Calculated properties

DFT (r2SCAN) gives an added carbon atom in amorphous TiSi (in one cell, at the most stable site, with nearby atoms Si 1.84, Ti 2.04, Ti 2.09, Ti 2.19, Ti 2.20, Ti 2.32 Å away) (remark: a learned potential made the glass) an ω_min of the three C vibrational modes in the frozen-host approximation of 439 cm-1, a C vibrational frequency (host atoms fixed, middle of three modes) of 557 cm-1 and a ν_max of the three C modes (host fixed) of 752 cm-1.
rev-vdW-DF2 predicts that C_ad on IrSi(011) (Si termination) (axes b < a < c, 1.3 C atoms/nm², most stable site) has a C vib. freq. (fixed host, min. of 3 modes) of 294 cm-1, a middle of the three vibrational frequencies of C (host atoms fixed) of 498 cm-1 and a C local vibrational mode (LVM) frequency, highest of three, host frozen of 769 cm-1.